Formula	Symmetry	Case	Theory	Result
C1 Mo1 Ti1 (100) surface	I$\bar{4}$m2	4.2 Å thick film	DFT-r2SCAN	average nearest-neighbour interatomic distance 2.052 Å; distance between the top and bottom atomic planes of the slab 2.605 Å; minimum distance between any two atoms 2.000 Å
Co1 Fe2 Ni1 (100) surface	Imm2	7.4 Å thick film	DFT-PBE	average nearest-neighbour interatomic distance 2.415 Å; distance between the top and bottom atomic planes of the slab 6.114 Å; minimum distance between any two atoms 2.354 Å
ordered Ta$_{0.5}$Nb$_{0.5}$C (11$\bar{2}$0) surface	P$\bar{6}$m2	5.6 Å thick film	DFT-PBE	average nearest-neighbour interatomic distance 2.086 Å; distance between the top and bottom atomic planes of the slab 4.136 Å; minimum distance between any two atoms 2.039 Å
Al1 Ti1 (010) surface	C2/m	13.2 Å thick film	DFT-PBEsol	average nearest-neighbour interatomic distance 2.699 Å; distance between the top and bottom atomic planes of the slab 11.65 Å; minimum distance between any two atoms 2.625 Å
Pt1 Te1 (11$\bar{2}$0) surface	R$\bar{3}$m	5.9 Å thick film	DFT-PBE	average nearest-neighbour interatomic distance 2.623 Å; distance between the top and bottom atomic planes of the slab 4.869 Å; minimum distance between any two atoms 2.601 Å
galena (PbS)	Fm$\bar{3}$m	(001)-oriented surface, 8.8 Å thick film	DFT-PBEsol	average nearest-neighbour interatomic distance 2.854 Å; distance between the top and bottom atomic planes of the slab 5.735 Å; minimum distance between any two atoms 2.841 Å
Al2 Ru1	-	(10-10) film, ≈15-Å-thick layer, film plane {211} in the underlying cubic frame, outermost Al exchanged for Si	DFT-PBEsol	average nearest-neighbour interatomic distance 2.484 Å; vertical height h between the lowest and highest atoms 13.23 Å; distance from a substituted site to the nearest host atom in the film 2.358 Å
ordered W$_{0.5}$Mo$_{0.5}$	-	(001) film, ≈10-Å-thick layer, film plane {211} in the underlying cubic frame, outermost W exchanged for Nb	DFT-PBEsol	average nearest-neighbour interatomic distance 2.644 Å; vertical height h between the lowest and highest atoms 8.780 Å; distance from a substituted site to the nearest host atom in the film 2.596 Å
Co1 Ni1 Ru1 (010) surface	P2$_1$/m	6.4 Å thick film	DFT-PBEsol	average nearest-neighbour interatomic distance 2.405 Å; distance between the top and bottom atomic planes of the slab 4.963 Å; minimum distance between any two atoms 2.378 Å
Bi1 Ge1 Sb1 Te4	R3m	sheet, 2-layer stack	rVV10	average nearest-neighbour interatomic distance 3.041 Å; vertical height h between the lowest and highest atoms 25.56 Å; average spacing between adjacent layers 14.20 Å
Ba1 Si2 (11$\bar{2}$0) surface	P6/mmm	8.2 Å thick film	DFT-PBEsol	average nearest-neighbour interatomic distance 2.725 Å; distance between the top and bottom atomic planes of the slab 6.711 Å; minimum distance between any two atoms 2.367 Å
Al1 Ga1 In4 N6 (010) surface	Cm	5.1 Å thick film	DFT-r2SCAN	average nearest-neighbour interatomic distance 1.982 Å; distance between the top and bottom atomic planes of the slab 3.322 Å; minimum distance between any two atoms 1.905 Å
SnPtS4	P2/m	sheet, 3 layers	PBE+D3(BJ)	average nearest-neighbour interatomic distance 2.430 Å; vertical height h between the lowest and highest atoms 13.49 Å; average spacing between adjacent layers 5.338 Å
Cl2 O2 Ti1 Zn1	Pmm2	sheet, 2-layer stack	PBE+D3(BJ)	average nearest-neighbour interatomic distance 2.094 Å; vertical height h between the lowest and highest atoms 13.49 Å; average spacing between adjacent layers 8.087 Å
Ge1 Ir1 Pd1 (100) surface	P4/nmm	9.6 Å thick film	DFT-PBEsol	average nearest-neighbour interatomic distance 2.442 Å; distance between the top and bottom atomic planes of the slab 7.906 Å; minimum distance between any two atoms 2.374 Å
CaCdS2O8	Amm2	(010) surface, 6.9 Å film	DFT-PBEsol	average nearest-neighbour interatomic distance 1.618 Å; distance between the top and bottom atomic planes of the slab 5.824 Å; minimum distance between any two atoms 1.463 Å
F1 P1 Sr1 Zn1	-	(100) film, approximately 8 Å thick, with Cd on the outermost Zn sites	DFT-PBE	average nearest-neighbour interatomic distance 2.430 Å; vertical height h between the lowest and highest atoms 6.339 Å; distance from a substituted site to the nearest host atom in the film 2.471 Å
Au (111) surface	Im$\bar{3}$m	9.4 Å thick film	DFT-PBEsol	average nearest-neighbour interatomic distance 2.714 Å; distance between the top and bottom atomic planes of the slab 8.016 Å; minimum distance between any two atoms 2.667 Å
CsCl-type CsBr (110) surface	Pm$\bar{3}$m	12.0 Å thick film	DFT-PBEsol	average nearest-neighbour interatomic distance 3.625 Å; distance between the top and bottom atomic planes of the slab 8.934 Å; minimum distance between any two atoms 3.614 Å
WMoSi4	C2/m	(100) surface, 7.9 Å film	DFT-PBE	average nearest-neighbour interatomic distance 2.547 Å; distance between the top and bottom atomic planes of the slab 6.347 Å; minimum distance between any two atoms 2.537 Å
Cd1 Sn1 Te2 (11$\bar{2}$0) surface	R$\bar{3}$m	6.7 Å thick film	DFT-PBE	average nearest-neighbour interatomic distance 2.926 Å; distance between the top and bottom atomic planes of the slab 4.487 Å; minimum distance between any two atoms 2.855 Å
Ba1 Bi1 Sr1 (100) surface	I4/mmm	7.6 Å thick film	DFT-PBEsol	average nearest-neighbour interatomic distance 3.455 Å; distance between the top and bottom atomic planes of the slab 6.786 Å; minimum distance between any two atoms 3.255 Å
L12 TaCo$_3$ (111) surface	-	6.2 Å thick film	DFT-PBEsol	average nearest-neighbour interatomic distance 2.495 Å; distance between the top and bottom atomic planes of the slab 4.069 Å; minimum distance between any two atoms 2.491 Å
AuBiTe4	P2/m	(100) surface, 11.7 Å film	DFT-PBEsol	average nearest-neighbour interatomic distance 2.788 Å; distance between the top and bottom atomic planes of the slab 9.493 Å; minimum distance between any two atoms 2.689 Å